compound & space group & theory & total EPC strength \\
\hline
SrNiSb & P-6m2 & linear response in PBEsol & 0.30 \\
Lu2Mg2Ru & I4/mmm & linear response in PBEsol & 0.22 \\